Simulation summary

crystal, method, remark, result
gas-phase oxidative addition TaHCp2 + HCl → TaH2Cp2Cl, PBE0-D3(BJ)//ωB97X-D3(BJ), the same calculation in ωB97M-V missed its lab check on transition metals' reaction enthalpies; strong spin-orbit coupling is left out; the path may end in a higher isomer of the product, reaction enthalpy ΔHr (298 K) -190.0 kJ mol⁻¹
a single V adatom on Ir(100), r²SCAN+rVV10, -, "closest Ir separation at the energetically most favourable adsorption site 2.39 angstrom; vertical adatom height in the most favourable adsorption site, referenced to the clean surface's outermost atom 1.50 angstrom; Bader charge in the ground-state adsorption site 1.16 e; abs(μ_spin) on the adatom (Hirshfeld, lowest site) 0.00 μB"